First-principles data

hydroxylated α-cristobalite SiO2(101) with 4.9 single silanols per nm², reaction O-Hf(OMe)3* + H2S → O-Hf(OMe)2(SH)* + MeOH (co-reactant's ligand exchange; following O-H* + Hf(OMe)4 → O-Hf(OMe)3* + MeOH; the grafted Hf is bonded to one O and one OH of the surface), 1.63 nm² simulation cell by r2SCAN+rVV10 -> length of the new Hf-S bond in the product 2.51 Å
non-crystalline HfO2 with 6.7 surface OH groups per square nanometer, reaction OH* + CF3C2H4SH → C3H4F3S* + H2O, 1.19 nm² periodic slab model by r2SCAN+rVV10 (remark: one patch of a glass that a learned potential made) -> length of the new Hf-S bond in the product 2.61 Å